With AM05, we obtain for Al8P7As (F-43m) (on the lattice of Ga8P7As) a calculated band gap of 1.3 eV. Experiment gives unstrained PbO (phase not stated) a band gap of 2.8 eV. Calculations on lead(II) oxide (Pmn2₁, orthorhombic) (fixed SnO cell) with evGW@r2SCAN yield a calculated band gap of 2.5 eV. Calculations on LaIrGa5 (P4/mmm) with WC yield a calculated band gap of 0.0 eV. With GLLB-SC, we obtain for bismuth oxyselenide (I4/mmm, tetragonal) (2.5 GPa) a calculated band gap of 1.7 eV.